First-principles data

| Formula | Symmetry | Theory | Magnetization M [Bohr magnetons per atom] |
|---|---|---|---|
| Li2WSiN4 | I-4 | r2SCAN | 0.0 |